DFT results

## K3Cu3Sb2 (R-3m)
r²SCAN results
formation energy per atom: -0.30 eV atom⁻¹

## Bi2MgO4 (R-3m)
r2SCAN+rVV10 results
formation energy per atom: -1.45 eV atom⁻¹

## MgZnNiO3 (P3m1)
HSE06 results
formation energy per atom: -1.90 eV atom⁻¹

## Ni5Nb3O12 (R3)
r²SCAN results
formation energy per atom: -1.99 eV atom⁻¹

## BaCoS2 (P21/m)
r²SCAN results
formation energy per atom: -1.42 eV atom⁻¹

## NaGa(PO4)F (C2/c)
r²SCAN results
formation energy per atom: -2.51 eV atom⁻¹

## PbTh2O5 (P4/nmm)
HSE06 results
formation energy per atom: -3.27 eV atom⁻¹

## Bi6WO12 (R-3)
r2SCAN+rVV10 results
formation energy per atom: -1.59 eV atom⁻¹

## MgZn2F6 (P42/mnm)
PBEsol results
formation energy per atom: -2.71 eV atom⁻¹

## KTi6C4O4 (P21/m)
r²SCAN results
formation energy per atom: -1.94 eV atom⁻¹

## KDyS2 (R-3m)
HSE06 results
formation energy per atom: -2.08 eV atom⁻¹

## Li6Cd2ZnSi3Se12 (Pmn21)
r2SCAN+rVV10 results
formation energy per atom: -0.96 eV atom⁻¹

## CsAcTe2 (R-3m)
r2SCAN+rVV10 results
formation energy per atom: -1.78 eV atom⁻¹

## Cs3P7 (P41)
r²SCAN results
formation energy per atom: -0.56 eV atom⁻¹

## Be4PoTe3 (I-42m)
r2SCAN+rVV10 results
formation energy per atom: -0.37 eV atom⁻¹

## ordered InTe0.25Se0.75 (P3m1)
r2SCAN+rVV10 results
formation energy per atom: -0.58 eV atom⁻¹